DFT results

When neutral B in an interstitial position in tetragonal Ti2CuAl (#123) (32 atoms/cell) is calculated with DFT (PBEsol), the largest host-atom relaxation distance is 0.166 Å. When a neutral Fe vacancy (12-fold site) in tetragonal Fe2As (24 atoms/cell) is calculated with DFT (PBE), the near-Fermi-level density of states (DOS, window half-width ≈ 0.4 eV) is 1.023 states/eV per atom, the spin polarization P close to the Fermi level is -46.79 %, the total magnetic moment per cell is 26.41 μB and the maximum local spin moment is 2.522 μB. When the (010) surface of orthorhombic ordered Sn0.5Ge0.5N (#46) (slab thickness = 7.8 Å) is calculated with HSE06 hybrid DFT, the ionisation energy is 5.1 eV. We ran DFT (PBE) on the (001) surface of B1 ScN (slab thickness = 9.0 Å) and found that its EA is 3.4 eV. We ran LAK on hexagonal close-packed Zn and found that its near-Fermi-level density of states (DOS, window half-width ≈ 0.4 eV) is 0.167 states/eV per atom. We ran PBE+D3(BJ) on a sheet of BiSbSeTe2 (R3m) (3 layers) and found that its avg. NN distance rNN is 2.977 Å, its separation of the outermost nuclei along the surface normal is 26.95 Å and its average spacing between adjacent layers is 9.819 Å. When a sheet of BiSbTe3 (P2/m) (1 layer) is calculated with r2SCAN+D4 (remark: doubtful: it includes the strain energy of another functional's geometry), the cleavage energy Ecl is 0.2 J m⁻². We ran DFT (PBEsol) on the (10-10) surface of wurtzite AlN (slab thickness = 10.8 Å) and found that its avg. NN distance rNN is 1.845 Å, its slab thickness between the outermost nuclei is 8.938 Å and its shortest interatomic distance is 1.775 Å.